{"compound": "Y3MgRu2", "space_group": "P4/mmm", "method": "DFT (r2SCAN)", "mean Bader basin volume (Y) [Å³]": 16.8, "mean Bader basin volume (Mg) [Å³]": 28.2, "mean Bader basin volume (Ru) [Å³]": 28.4}
{"compound": "BiUTiO6", "space_group": "P-31c", "method": "r2SCAN+U", "electrons per atom (filled shells, U 5f)": 2.6, "band centre from the valence band top (filled shells, U 5f) [eV]": -1.66, "electrons per atom (filled shells, Ti 3d)": 1.9, "band centre from the valence band top (filled shells, Ti 3d) [eV]": -4.02, "electrons per atom (filled shells, O 2p)": 4.8, "band centre from the valence band top (filled shells, O 2p) [eV]": -3.29}
{"compound": "SrRhSn4", "space_group": "Cmcm", "method": "DFT (r2SCAN)", "elastic constant (C11) [GPa]": 108, "elastic constant (C12) [GPa]": 41.6, "elastic constant (C13) [GPa]": 67.9, "elastic constant (C22) [GPa]": 87.3, "elastic constant (C23) [GPa]": 47.9, "elastic constant (C33) [GPa]": 86.3}
{"compound": "Ca3Ce2ZrP6", "space_group": "C2/m", "method": "r2SCAN + spin-orbit coupling", "valence spin splitting [meV]": 0.00, "valence spin splitting coefficient α [eV Å]": 0.00, "conduction spin splitting [meV]": 0.00, "conduction spin splitting coefficient α [eV Å]": 0.00}
{"compound": "Cs2LiLuAs2", "space_group": "Ibam", "method": "r2SCAN+rVV10", "mean Bader charge (Cs) [e]": 0.69, "mean Bader charge (Li) [e]": 0.88, "mean Bader charge (Lu) [e]": 1.64, "mean Bader charge (As) [e]": -1.94}
{"compound": "BaRh2Zn3", "space_group": "P6/mmm", "method": "DFT (r2SCAN)", "unscreened plasma energy of free electrons [eV]": 3.13, "least unscreened plasma energy over polarisations [eV]": 2.85, "lowest plasmon [eV]": 9.95, "plasmonic quality −ε1/ε2 at 633 nm": 0.06, "sunlight absorbed by an opaque piece [%]": 47, "daylight through a 10 nm film [%]": 34}
{"compound": "NaTlHg2Cl8", "space_group": "P-1", "method": "r2SCAN+rVV10", "energy above hull [meV/atom]": 23, "cohesive energy [eV/atom]": 2.36, "density [g/cm³]": 4.73, "formation energy with spin-orbit coupling [eV/atom]": -1.059}
{"compound": "Pb2Cu7(AsO4)6", "space_group": "P-1", "method": "DFT (r2SCAN)", "elastic constant (C45) [GPa]": -4.0, "elastic constant (C46) [GPa]": 2.2, "elastic constant (C56) [GPa]": -2.3}